Q: What does DFT-r2SCAN give for Sc3VC3 in Cmcm, #63?
A: The shear elastic modulus is 82.1 GPa, the Young's modulus of elasticity is 206 GPa, the Poisson ratio is 0.26, the mass density is 3.82 g/cm^3, the inverse volume compressibility is 138 GPa and the Ranganathan–Ostoja-Starzewski anisotropy index is 0.52.

Q: What does DFT-r2SCAN give for CaAgF4 in I41/a, #88?
A: The shear elastic modulus is 25.3 GPa, the Young's modulus of elasticity is 67.4 GPa, the Poisson ratio is 0.33, the mass density is 4.57 g/cm^3, the inverse volume compressibility is 53.5 GPa and the Ranganathan–Ostoja-Starzewski anisotropy index is 1.6.

Task: estimate the DFT-r2SCAN result for La2AlP3 in C2/c.
Answer: shear elastic modulus 36.7 GPa, Young's modulus of elasticity 93.9 GPa, Poisson ratio 0.28, mass density 4.51 g/cm^3, inverse volume compressibility 68.9 GPa and Ranganathan–Ostoja-Starzewski anisotropy index 0.45

Task: estimate the DFT-r2SCAN result for TiCrP in P-62m, #189.
Answer: shear elastic modulus 133 GPa, Young's modulus of elasticity 329 GPa, Poisson ratio 0.24, mass density 5.72 g/cm^3, inverse volume compressibility 207 GPa and Ranganathan–Ostoja-Starzewski anisotropy index 0.10

Task: estimate the r2SCAN+U result for Ca2WMoO6 in P21/c.
Answer: shear elastic modulus 77.0 GPa, Young's modulus of elasticity 201 GPa, Poisson ratio 0.31, mass density 6.23 g/cm^3, inverse volume compressibility 175 GPa and Ranganathan–Ostoja-Starzewski anisotropy index 0.43

Q: What does DFT-r2SCAN give for Rb2Ga2Sb2O7 in P-3m1, #164?
A: The shear elastic modulus is 21.7 GPa, the Young's modulus of elasticity is 56.5 GPa, the Poisson ratio is 0.30, the mass density is 4.46 g/cm^3, the inverse volume compressibility is 40.9 GPa and the Ranganathan–Ostoja-Starzewski anisotropy index is 3.0.

Q: What does r2SCAN+rVV10 give for Hg(ClO3)(OH) in Pbcm, #57?
A: The shear elastic modulus is 8.9 GPa, the Young's modulus of elasticity is 24.6 GPa, the Poisson ratio is 0.39, the mass density is 5.33 g/cm^3, the inverse volume compressibility is 37.0 GPa and the Ranganathan–Ostoja-Starzewski anisotropy index is 1.3.

Q: What does DFT-r2SCAN give for La3Ni2Pt7 in R-3m?
A: The shear elastic modulus is 61.7 GPa, the Young's modulus of elasticity is 164 GPa, the Poisson ratio is 0.33, the mass density is 14.2 g/cm^3, the inverse volume compressibility is 162 GPa and the Ranganathan–Ostoja-Starzewski anisotropy index is 0.26.

Q: What does DFT-r2SCAN give for Zr6ZnSb2 in P-62m, #189?
A: The shear elastic modulus is 65.5 GPa, the Young's modulus of elasticity is 165 GPa, the Poisson ratio is 0.26, the mass density is 7.20 g/cm^3, the inverse volume compressibility is 115 GPa and the Ranganathan–Ostoja-Starzewski anisotropy index is 0.15.

Task: estimate the DFT-r2SCAN result for thortveitite-type indium disilicate.
Answer: shear elastic modulus 69.0 GPa, Young's modulus of elasticity 182 GPa, Poisson ratio 0.32, mass density 5.01 g/cm^3, inverse volume compressibility 168 GPa and Ranganathan–Ostoja-Starzewski anisotropy index 0.47
When In2Si2O7 (C2/m) is measured, the density is 5112 kg/m³, or 5.112 g/cm³.

Task: estimate the r2SCAN+U result for MgNi3(P2O7)2 in P21/c, #14.
Answer: shear elastic modulus 58.1 GPa, Young's modulus of elasticity 150 GPa, Poisson ratio 0.29, mass density 3.95 g/cm^3, inverse volume compressibility 115 GPa and Ranganathan–Ostoja-Starzewski anisotropy index 0.26

Q: What does r2SCAN+rVV10 give for Y6RhBi2 in P-62m, #189?
A: The shear elastic modulus is 34.4 GPa, the Young's modulus of elasticity is 87.8 GPa, the Poisson ratio is 0.27, the mass density is 6.96 g/cm^3, the inverse volume compressibility is 65.0 GPa and the Ranganathan–Ostoja-Starzewski anisotropy index is 0.22.